First-principles data

Crystal	Space group	System	Method	Remark	Result
C<sub>14</sub>H<sub>18</sub>CoN<sub>12</sub>O<sub>8</sub>	P-1	-	r2SCAN+rVV10	-	E<sub>hull</sub> 236 meV/atom; cohesive energy of the solid 4.75 eV per atom; D<sub>calc</sub> 1.73 g/cm³
CoLa<sub>2</sub>Ge	P2<sub>1</sub>/m	-	r²SCAN	-	ρ × λ (worst axis) 51.5 ×10⁻¹⁶ Ω m²
triclinic Mo<sub>2</sub>GdKO<sub>8</sub>	-	-	r²SCAN	-	Bader volume averaged over K sites 19.0 Å^3; Bader volume averaged over Gd sites 14.1 Å^3; Bader volume averaged over Mo sites 10.0 Å^3; Bader volume averaged over O sites 15.0 Å^3
Zn<sub>6</sub>HfMg	Amm2	-	r²SCAN	-	electric field gradient V<sub>zz</sub> at Mg 1.09 ×10²¹ V/m²; quadrupole asymmetry parameter for magnesium 0.21; modulus of the magnesium nuclear quadrupole coupling e²Qq/h 5.24 MHz; maximum magnesium nuclear quadrupole resonance (NQR) frequency 1.56 MHz; electric field gradient V<sub>zz</sub> at Hf 7.01 ×10²¹ V/m²; quadrupole asymmetry parameter for hafnium 0.70
CdCeKSe<sub>3</sub>	Cmcm	-	r2SCAN+rVV10	-	largest sphere-integrated spin magnetisation 1.02 μB; min E(other magnetic orders) − min E(altermagnetic orders) -0.3 meV per magnetic atom
NbYGe	P4/nmm	-	r²SCAN	-	bulk modulus B<sub>0</sub> 107 GPa
Ni<sub>7</sub>Th<sub>2</sub>	R-3m	-	r²SCAN	-	Ni–Ni nearest-neighbor distance 2.45 Å; minimum Th–Ni interatomic distance 2.81 Å
Ti<sub>5</sub>ScN<sub>4</sub>	C2/m	-	r²SCAN	metallic, and in good metals electrons carry most of the heat	B/G 1.54; speed of longitudinal sound waves 8.89 km s⁻¹; shear-wave speed c<sub>s</sub> 5.24 km s⁻¹; Debye velocity 5.81 km s⁻¹; Debye temp. 763 K; lower limit of lattice thermal conductivity 2.1 W/(m K)
EuI<sub>3</sub>O<sub>9</sub>	P2<sub>1</sub>/c	151Eu Mössbauer resonance	r²SCAN	-	Eu isomer shift relative to EuF<sub>3</sub> 0.7 mm/s
PmNaTe<sub>2</sub>	R-3m	-	r2SCAN+rVV10	-	Bader volume averaged over Na sites 10.1 Å^3; Bader volume averaged over Pm sites 20.6 Å^3; Bader volume averaged over Te sites 49.5 Å^3
SnInTi<sub>4</sub>N<sub>2</sub>	P-6m2	-	r²SCAN	-	interband contribution to ε<sub>2</sub> at 0.5 eV 76; interband contribution to ε<sub>2</sub> at 0.75 eV 42; interband contribution to ε<sub>2</sub> at 1 eV 30; interband contribution to ε<sub>2</sub> at 1.25 eV 22; interband contribution to ε<sub>2</sub> at 1.5 eV 19; interband contribution to ε<sub>2</sub> at 2 eV 23
PuCuLiS<sub>3</sub>	P2<sub>1</sub>/m	-	r²SCAN	-	absolute value of the spin moment μ<sub>S</sub> at the Pu site (SOC included) 3.94 μB; total spin moment M<sub>spin</sub> with spin–orbit coupling (SOC) 3.85 μB per formula unit
SrAu6Al3	P1	-	r²SCAN	-	Au 5d orbital occupancy per atom 9.7; gold 5d band centre (filled states only, Fermi level at zero) -4.99 eV; Al 3p orbital occupancy per atom 2.4; aluminum 3p band centre (filled states only, Fermi level at zero) -3.70 eV
Sc6O5	C2/m	-	HSE	-	computed VBM–CBM gap 0.00 eV
RuW<sub>2</sub>Ta<sub>8</sub>	C2/m	-	r²SCAN	-	minimum Ta–W interatomic distance 2.73 Å; minimum Ta–Ru interatomic distance 2.76 Å
ScLa<sub>3</sub>Se<sub>6</sub>	Cmc2<sub>1</sub>	-	r2SCAN+rVV10	-	density-of-states mass of conduction electrons 3.9 m₀; N<sub>c</sub> at room temperature 1.9e+20 per cm³; energy of the next conduction band above the lowest one 0.03 eV; valence-band hole effective mass 2.4 m₀; density of states effective mass of holes 4.6 m₀; effective valence band density of states (300 K) 2.4e+20 per cm³